Task: estimate the SOGGA result for Pb on the Al site (next to 5 Al, 4 Co and 1 Sc) in ScCo₄Al₈ in Immm, no. 71 (1 out of 16).
Answer: average DOS within approximately ±0.4 eV of the Fermi level 0.704 states/eV per atom

Q: What does optB88-vdW give for Zn on the Cu site (site 2 of 2) in CaMg₆Cu₆ in C2/m, no. 12 (1 out of 12)?
A: The average DOS within approximately ±0.4 eV of the Fermi level is 0.398 states/eV per atom.

Task: estimate the rev-vdW-DF2 result for HfTaSn₂S₈ in C2/m, no. 12.
Answer: average DOS within approximately ±0.4 eV of the Fermi level 0.235 states/eV per atom

Task: estimate the r²SCAN result for ZrIrAlGa in Cmc21.
Answer: average DOS within approximately ±0.4 eV of the Fermi level 0.447 states/eV per atom and mixing energy relative to ZrIrGa₂ and ZrIrAl₂ in the Cmcm structure -3.003 meV/atom

Q: What does r²SCAN give for a neutral Cu monovacancy in Y₃Cu₂Ga₉ in C2/m, no. 12 (simulation box of 28 atoms)?
A: The average DOS within approximately ±0.4 eV of the Fermi level is 0.334 states/eV per atom.

Task: estimate the r²SCAN result for W on the Mo site (next to 8 Mo) in Ta₃Mo₅ in Im3̄m, no. 229 (1 out of 20).
Answer: average DOS within approximately ±0.4 eV of the Fermi level 0.560 states/eV per atom

Q: What does r²SCAN+SOC give for Pd substituting for Pt (next to 11 Pt and 1 Rh) in RhPt8 in I4/mmm (1 in 24)?
A: The average DOS within approximately ±0.4 eV of the Fermi level is 1.442 states/eV per atom.

Task: estimate the r²SCAN+D3(BJ)-ATM result for Ag2CuIn in C2/m.
Answer: average DOS within approximately ±0.4 eV of the Fermi level 0.286 states/eV per atom

Task: estimate the MVS result for a neutral Bi vacancy in Pd6AgBi in P4/mmm (32-atom cell).
Answer: average DOS within approximately ±0.4 eV of the Fermi level 0.863 states/eV per atom

Task: estimate the optB88-vdW result for NbCoAl₅ in P4/mmm, no. 123.
Answer: average DOS within approximately ±0.4 eV of the Fermi level 0.500 states/eV per atom

Q: What does HSE06 give for a neutral vanadium antisite on the Ta site (site 1 of 3) in Ta₃V₄Sn in P4/mmm, no. 123 (simulation box of 32 atoms)?
A: The average DOS within approximately ±0.4 eV of the Fermi level is 0.808 states/eV per atom.

Q: What does HISS give for Br on the Te site in Pt₂Se₃Te in P2/m, no. 10 (1 out of 4)?
A: The average DOS within approximately ±0.4 eV of the Fermi level is 0.230 states/eV per atom.